Task: estimate the DFT-r2SCAN result for Ni<sub>4</sub>MgO<sub>8</sub> (space group R-3m, no. 166).
Answer: calculated band gap 0.42 eV

Q: What does DFT-r2SCAN give for Co<sub>4</sub>HoTb (space group F-43m, no. 216)?
A: The crystal density is 10.21 g/cc, the formation energy ΔE<sub>cp</sub> relative to the most competing phases is 34 meV/atom and the DOS at E<sub>F</sub> is 1.03 per eV per atom.

Task: estimate the a learned potential result for Sm4NiZn (space group F-43m) (pair: Ni Zn).
Answer: minimum ΔE<sub>swap</sub> for one atom pair (MLIP energies and geometries, no DFT relaxation) 0.93 eV and ΔE of the lowest-energy other atomic arrangement vs. the reference crystal by machine-learning force field (minimal cells, or any cell if clearly more stable than the reference, MLFF-relaxed and not DFT-relaxed) 35 meV/atom

Task: estimate the r2SCAN+rVV10 result for the (110) surface of CsYS4 (space group P4/nbm).
Answer: surface energy 0.48 J/m^2

Task: estimate the TASK result for Hg<sub>2</sub>Mg<sub>3</sub>Se<sub>5</sub> (space group I-4m2, no. 119).
Answer: calculated E<sub>g</sub>,dir^TASK − E<sub>g</sub>,fund^TASK 0.00 eV

Q: What does DFT-r2SCAN give for the (110) surface of Fe3Ir (space group Fm-3m)?
A: The WF is 4.90 eV.

Q: What does DFT-r2SCAN give for the (110) surface plane of SnHfO<sub>4</sub> (space group Cmmm, no. 65)?
A: The surface energy is 1.45 J/m^2.

Q: What does DFT-HSE06 give for HgF2 (space group Fm-3m)?
A: The calculated band gap is 2.90 eV.